When zinc-blende boron nitride is calculated with DFT-HSE06, the calculated band-gap energy is 6.0 eV. Experiment gives it a band gap of 6.4 eV (zincblende, 300 K, indirect).

We ran DFT-r2SCAN on Mo2Fe (Fmmm) and found that its calculated band-gap energy is 0.0 eV.

We ran DFT-PBE on YLuZr2O7 (Imma, orthorhombic) (in the unit cell of LaLuZr2O7) and found that its calculated band-gap energy is 2.6 eV.

When Sn7Si5 (P3m1) (-2% biaxial strain in the (0001) plane) is calculated with DFT-PBE, the calculated band-gap energy is 0.0 eV.

When HgIn (R-3m, rhombohedral) is calculated with r2SCAN+SOC, the calculated band-gap energy is 0.0 eV. Measurements on HgIn (R-3m) find a band gap of 0 eV (a metal, no gap).

When aluminium sulphide (Al2S3) (Cc, monoclinic) (in the unit cell of Ga2S3) is calculated with HSE06@PBE, the calculated band-gap energy is 3.8 eV. Measurements on unstrained Al2S3 (P61) find a band gap of 4.1 eV.

We ran DFT-PBE on Co2PtNiSi4 (Pm, monoclinic) (-1% (001) biaxial strain) and found that its calculated band-gap energy is 0.0 eV.

We ran DFT-PBE on SiGe (I-4m2) and found that its calculated band-gap energy is 0.4 eV. Measurements on Si0.5Ge0.5 (alloy, amorphous) find an optical gap of 1.43 eV (film, hydrogenated a-Si,Ge:H, about 50 at.% Ge, magnetron sputtered, Tauc plot).

We ran GW (G0W0@PBE) on K2SeBr6 (Fm-3m) (at 2 GPa) and found that its calculated band-gap energy is 2.2 eV.

We ran DFT-PBEsol on cubic potassium aluminate and found that its calculated band-gap energy is 2.8 eV.

When β-trilithium arsenate (uniaxial ε_[001] = +2.4%, ε⊥ = 0) is calculated with HSE06@PBE, the calculated band-gap energy is 6.1 eV.

We ran GW (G0W0@PBE) on CuBr (Fm-3m) and found that its calculated band-gap energy is 1.0 eV. Measurements on CuBr (sphalerite, F-43m) find a band gap of 2.96 eV (298 K).

We ran HSE06@PBE on Al3As2Sb (Imm2) (+2% biaxial strain in the (001) plane) and found that its calculated band-gap energy is 1.7 eV.

We ran DFT-PBEsol on Sn3SrNb2O9 (P-3m1, trigonal) and found that its calculated band-gap energy is 2.1 eV.

We ran DFT (LDA) on PtNi3Si4 (R3, rhombohedral) (uniaxially strained by +0.8% along [0001]) and found that its calculated band-gap energy is 0.0 eV.

When LaNiAl2 (Cmmm) (-0.75% biaxial strain in the (001) plane) is calculated with vdW-DF-cx, the calculated band-gap energy is 0.0 eV.

When A15 trivanadium silicide (+2% (001) biaxial strain) is calculated with DFT-PBE, the calculated band-gap energy is 0.0 eV. In experiments on unstrained V3Si (Pm-3n), the band gap is 0 eV (a metal, no gap).

We ran HSE06@PBE on scheelite sodium perrhenate and found that its calculated band-gap energy is 5.4 eV.

We ran DFT-PBE on strontium hafnate (SrHfO3) (P4mm, tetragonal) and found that its calculated band-gap energy is 3.9 eV. Experimentally, SrHfO3 (cubic perovskite, Pm-3m) has a band gap of 6.1 eV.

When ZrVC2 (P4/mmm) (on the lattice of ZrTaC2) is calculated with PW91, the calculated band-gap energy is 0.0 eV.

When HfSnS4 (P3m1, trigonal) is calculated with DFT-HSE06, the calculated band-gap energy is 1.9 eV.

We ran DFT-r2SCAN on Ga2AlP3 (I-4m2, tetragonal) (-2.4% biaxial strain parallel to (001), zero out-of-plane strain) and found that its calculated band-gap energy is 1.8 eV.

When SnPbSeTe (P4/mmm, tetragonal) (uniaxial ε_[001] = +3%, ε⊥ = 0) is calculated with DFT-PBEsol, the calculated band-gap energy is 0.0 eV.

We ran DFT-r2SCAN on Na2TaBiO6 (P4/mmm, tetragonal) (uniaxially strained by +2% along [100]) and found that its calculated band-gap energy is 0.0 eV.